crystal; system; functional; remark; result
monoclinic HfO2; C replacing O complexed with Sc replacing Hf, charge +1, spin 1, on the O site with 3 Hf at a mean 2.08 Å, about C1 symmetry, nucleus: O with 3 Hf at 2.05 to 2.12 Å, 2.74 Å from the atom with the most spin; PBEsol on HSE06 geometries; the ground state is unsure; "isotropic ¹⁷O hyperfine coupling a -6.18 MHz; axial ¹⁷O hyperfine coupling b (A∥ = a + 2b) -4.08 MHz; net spin on the atom (in its Voronoi cell) 0.056 electrons"
sapphire (Al2O3); Mn replacing Al, charge +1, spin 3/2, about C3 symmetry, nucleus: O with 1 Mn at 1.87 Å and 3 Al at 1.88 to 2.02 Å, 1.87 Å from the atom with the most spin, mean of 3 alike; r2SCAN on HSE06 geometries; in a test radical the isotropic part was over 25% off the all-electron value; "isotropic ¹⁷O hyperfine coupling a -2.20 MHz; axial ¹⁷O hyperfine coupling b (A∥ = a + 2b) 3.25 MHz"
m-ZrO2; N replacing O complexed with Nb replacing Zr, charge +1, spin 1/2, on the O site with 3 Zr at a mean 2.09 Å, about C1 symmetry, nucleus: O with 3 Zr at 2.19 to 2.28 Å and 1 Nb at 2.23 Å, 2.85 Å from the atom with the most spin; r2SCAN on HSE06 geometries; "this charge is never the stable one; in a test radical the isotropic part was over 25% off the all-electron value"; "isotropic ¹⁷O hyperfine coupling a -9.68 MHz; axial ¹⁷O hyperfine coupling b (A∥ = a + 2b) -4.35 MHz"